We ran PBE0-D3(BJ) on r2SCAN+rVV10 geometries on the reaction Si-H + H2O → Si-OH + H2 of one molecule with one Si-H bond in a-SiN:H ([H] = 20 at.%, cell composition Si₄₄N₆₂H₂₆) (one site selected for low TS energy, d(Si–H) = 1.49 Å, attacked Si with 1 H and 3 N neighbors, leaving H with 1 Si) (remark: the glass is a bond-switching model) and found that its calculated gap of the cell at Γ (before the molecule comes) is 6.19 eV, its calculated gap of the cell at Γ (with the molecule beside it, before it reacts) is 6.12 eV, its calculated gap of the cell at Γ (at the transition state) is 6.11 eV and its calculated gap of the cell at Γ (in the product) is 6.11 eV.

We ran PBE0-D3(BJ) on r2SCAN+rVV10 geometries on the reaction Si-H + HF → Si-F + H2 of one molecule with one Si-H bond in hydrogenated amorphous silicon carbon nitride (SiCN:H) with 39 at.% H (model composition Si₃₆N₂₂C₂₈H₅₄) (H bound to 1 Si is displaced from Si with 1 H and 3 N ligands, at a single representative 1.47 Å bond) (remark: the glass is a bond-switching model) and found that its calculated gap of the cell at Γ (before the molecule comes) is 5.49 eV, its calculated gap of the cell at Γ (with the molecule beside it, before it reacts) is 5.54 eV, its calculated gap of the cell at Γ (at the transition state) is 5.42 eV and its calculated gap of the cell at Γ (in the product) is 5.53 eV.

When the reaction Si-CH3 + H2 → Si-H + CH4 of one molecule with one Si-CH3 bond in organosilica glass (SiCOH) with Si:CH3 = 3:2 (model composition Si₂₇C₁₈O₄₅H₅₄) (attack on Si bonded to 3 O and 1 C, cleaving one typical 1.83 Å bond to C that carries 3 H and 1 Si, at 109°, 111° and 112° to that bond) is calculated with PBE0-D3(BJ) on r2SCAN+rVV10 geometries (remark: the glass is a bond-switching model), the calculated gap of the cell at Γ (before the molecule comes) is 7.97 eV, the calculated gap of the cell at Γ (with the molecule beside it, before it reacts) is 8.04 eV, the calculated gap of the cell at Γ (at the transition state) is 6.63 eV and the calculated gap of the cell at Γ (in the product) is 8.03 eV.

When the reaction Si-O + H2 → Si-H + H-O of one molecule with one Si-O bond in amorphous SiOCN with 11% H (modelled as Si40O40N18C10H14) (at one 1.67 Å bond picked for a low transition state, with the attacked Si bonded to 3 O and 1 C, and the leaving O to 2 Si at an angle of 158° to the bond) is calculated with PBE0-D3(BJ) on r2SCAN+rVV10 geometries (remark: the glass is a bond-switching model; the highest of 2 saddles), the calculated gap of the cell at Γ (at the transition state) is 6.16 eV.

We ran PBE0-D3(BJ) on r2SCAN+rVV10 geometries on the reaction Hf-O + HF → Hf-F + H-O of one molecule with one Hf-O bond in amorphous-phase Hf₂Si₂O₅N₂ (attack at the Hf of one HfO6 unit, 1.96 Å bond picked for low final-state energy, leaving O shared by 2 Hf with a bridging angle of 147°) (remark: a learned potential made the glass; the molecule splits at another bond first; the attacked bond doesn't fully break) and found that its calculated gap of the cell at Γ (in the product) is 4.99 eV.

When the reaction Si-N + HF → Si-F + H-N of one molecule with one Si-N bond in amorphous-phase Si₃N₄ (attack at the Si of one SiN4 unit, 1.66 Å bond picked for low final-state energy, leaving N shared by 2 Si with a bridging angle of 113°) is calculated with PBE0-D3(BJ) on r2SCAN+rVV10 geometries (remark: a learned potential made the glass; the molecule splits at another bond first; the attacked bond doesn't fully break), the calculated gap of the cell at Γ (in the product) is 5.17 eV.

When the reaction Si-O + HF → Si-F + H-O of one molecule with one Si-O bond in phosphosilicate glass with one P to eight Si (modelled as Si32P4O74) (at one 1.6 Å bond picked for a low transition state, with the attacked Si bonded to 4 O, and the leaving O to 2 Si at an angle of 147° to the bond) is calculated with PBE0-D3(BJ) on r2SCAN+rVV10 geometries (remark: the glass is a bond-switching model; the molecule splits at another bond first), the calculated gap of the cell at Γ (in the product) is 7.80 eV.

We ran PBE0-D3(BJ) on r2SCAN+rVV10 geometries on the reaction Al-N + NH3 → Al-NH2 + H-N of one molecule with one Al-N bond in amorphous-phase AlN (one representative scissile bond (1.84 Å), attacked Al centre bound to 4 N, leaving-group N bound to 4 Al at 85°, 126° and 129° to the scissile bond) (remark: a learned potential made the glass; the attacked bond doesn't fully break) and found that its calculated gap of the cell at Γ (at the transition state) is 4.58 eV and its calculated gap of the cell at Γ (in the product) is 4.59 eV.

We ran PBE0-D3(BJ) on r2SCAN+rVV10 geometries on the reaction Al-O + HF → Al-F + H-O of one molecule with one Al-O bond in amorphous-phase Al₂SiO₅ (attack on Al bonded to 4 O, cleaving one typical 1.8 Å bond to O that links 3 Al, at 123° and 127° to that bond) (remark: a learned potential made the glass; the molecule falls apart with no barrier; the attacked bond doesn't fully break) and found that its calculated gap of the cell at Γ (in the product) is 6.48 eV.